Simulation summary

4H-SiC, Al-Sc pair (Al_{Si}–Sc_{Si}), 4H polytype, charge -1, spin 1/2, on the hexagonal site of Si and the quasi-cubic site of Si, about Cs symmetry, nucleus: Sc with 4 C at 2.09 to 2.17 Å, part of the defect, 2.14 Å from the atom with the most spin
functional: PBEsol on HSE06 geometries
remark: not checked against measurements; the sign means little, as η is near 1
⁴⁵Sc quadrupolar coupling constant CQ: 11.9 MHz

monoclinic HfO2, Nb-Sc pair (Nb_{Hf}–Sc_{Hf}), charge +1, spin 1/2, about C1 symmetry, nucleus: Sc with 7 O at 2.12 to 2.28 Å, part of the defect, 2.19 Å from the atom with the most spin
functional: PBEsol on HSE06 geometries
remark: not checked against measurements
⁴⁵Sc quadrupolar coupling constant CQ: 12.5 MHz

monoclinic ZrO2 (P21/c), Sc on Zr's site next to a vacancy of O, charge 0, spin 1/2, on the O site with 3 Zr at a mean 2.09 Å, about C1 symmetry, nucleus: Sc with 6 O at 2.06 to 2.22 Å, part of the defect, 4.16 Å from the atom with the most spin
functional: PBEsol on HSE06 geometries
remark: not checked against measurements
⁴⁵Sc quadrupolar coupling constant CQ: -28.0 MHz

Hf1 O4 Zr1 (Pc), Sc-Sc pair (Sc_{Hf}–Sc_{Hf}), polar orthorhombic phase, Hf and Zr in alternate (001) planes, charge -1, spin 1/2, about C1 symmetry, nucleus: Sc with 7 O at 2.06 to 2.30 Å, part of the defect, 2.25 Å from the atom with the most spin
functional: PBEsol on HSE06 geometries
remark: not checked against measurements; this charge is never the stable one
⁴⁵Sc quadrupolar coupling constant CQ: 13.8 MHz